DFT results

Task: estimate the DFT (r2SCAN) result for InGa$_{3}$P$_{2}$As$_{2}$ (space group Amm2) (remark: without LO-TO splitting).
Answer: highest Γ-point phonon frequency 347 cm⁻¹

Task: estimate the DFT (PBEsol) result for Mg$_{2}$Hg$_{2}$S$_{3}$Se (space group R3m) (remark: without LO-TO splitting).
Answer: highest Γ-point phonon frequency 353 cm⁻¹

Q: What does DFT (PBEsol) give for Na$_{2}$LiSb (space group F-43m) (remark: without LO-TO splitting)?
A: The highest Γ-point phonon frequency is 250 cm⁻¹.

Q: What does PET-OMAD-S (machine-learned potential) give for PbSi$_{2}$Ge$_{3}$ (space group P3m1) (on the lattice of SnSi2Ge3) (remark: without LO-TO splitting)?
A: The highest Γ-point phonon frequency is 380 cm⁻¹.

Q: What does DFT (r2SCAN) give for InGa$_{2}$SbAs$_{2}$ (space group Imm2) (remark: without LO-TO splitting)?
A: The highest Γ-point phonon frequency is 244 cm⁻¹.

Task: estimate the SevenNet-0 (machine-learned potential) result for ZnCo$_{2}$In (space group P4/mmm) (remark: doubtful: it relaxed to a cell whose proportions differ from the given one's by over 8%; without LO-TO splitting).
Answer: highest Γ-point phonon frequency 225 cm⁻¹

Task: estimate the hybrid DFT (HSE06) result for MgCu$_{2}$Ga (space group P4/mmm) (+2.4% shear strain between [100] and [001]) (remark: without LO-TO splitting).
Answer: highest Γ-point phonon frequency 291 cm⁻¹

Q: What does DFT (PBEsol) give for Sr$_{2}$NbO$_{4}$ (space group I4/mmm) (+2% uniaxial strain along [110], other dimensions held) (remark: without LO-TO splitting)?
A: The highest Γ-point phonon frequency is 599 cm⁻¹.

Q: What does GFN1-xTB (tight binding) give for AlB$_{5}$P$_{5}$As (space group Pm) (remark: without LO-TO splitting)?
A: The highest Γ-point phonon frequency is 736 cm⁻¹.

Q: What does DFT (PBEsol) give for Mg$_{2}$AlSi (space group Amm2) (remark: without LO-TO splitting)?
A: The highest Γ-point phonon frequency is 380 cm⁻¹.

Q: What does optPBE-vdW give for ZrW2S5Se (space group Cm) (remark: without LO-TO splitting)?
A: The highest Γ-point phonon frequency is 409 cm⁻¹.

Task: estimate the optB88-vdW result for rhombohedral graphite (C) (space group R-3m) (+1.12% shear strain between [1-100] and [11-20]) (remark: without LO-TO splitting).
Answer: highest Γ-point phonon frequency 1559 cm⁻¹
When unstrained C (diamond, Fd-3m) is measured, the highest zone-centre phonon is 1332 cm⁻¹ (single crystal, Raman).

Q: What does DFT (PBEsol) give for CaZnAl (space group P4/nmm) (remark: without LO-TO splitting)?
A: The highest Γ-point phonon frequency is 268 cm⁻¹.

Q: What does DFT (PBEsol) give for HfZr$_{3}$Au$_{2}$ (space group P4mm) (remark: without LO-TO splitting)?
A: The highest Γ-point phonon frequency is 208 cm⁻¹.

Q: What does PET-OMAD-S (machine-learned potential) give for Cs$_{2}$AuH$_{5}$ (space group I4mm) (remark: without LO-TO splitting)?
A: The highest Γ-point phonon frequency is 2048 cm⁻¹.

Q: What does PET-OMat-S (machine-learned potential) give for AuAg4 (space group I4/m) (remark: without LO-TO splitting)?
A: The highest Γ-point phonon frequency is 140 cm⁻¹.